* cubic hafnium zinc nitride (Hf3Zn3N) (Fd-3m), dilute O incorporated on the N sublattice: r2SCAN meta-GGA (remark: with a chemical potential of -3.96 eV for the replaced atom) heat of solution from its element -5.23 eV
* tetragonal magnesium ruthenium oxide (MgRu2O6) (P42/mnm), (101)-oriented surface, O-terminated, with RuO beneath: r2SCAN meta-GGA outer atoms move out from slab middle (O) 0.92 Å
* orthorhombic strontium rhodium boride (SrRh2B2) (Fddd), (001)-oriented surface, Rh-terminated, with SrB2 beneath: r2SCAN meta-GGA tensile surface stress averaged over directions 0.4 N/m
* monoclinic HfO2 (P21/c), S on O's site next to interstitial N: PBE0 (remark: S_O–N_i(-1) can rearrange into a lower defect; S_O–N_i can rearrange into a lower defect; N_i can rearrange into a lower defect; a level of S_O–N_i may be missing) binding energy (positive if they attract) (S_O(0) + N_i(-1) → S_O–N_i(-1)) 0.10 eV